Calculated properties

Formula & Symmetry & Theory & L* & CIE a* & Colour coordinate b* & C* \\
\hline
Zn$_3$GaAl & P6$_3$mc & r²SCAN & 96 & 1 & 0.00 & 1 \\